Computed values

compound & space group & case & theory & remark & effective mass of electrons [m_0] \\
\hline
BaSiF$_6$ & R$\bar{3}$, #148 & at the lattice parameters of SrSiF$_6$ & HSE06 & doubtful: it relaxed to a cell whose proportions differ from the given one's by over 8% & 0.56 \\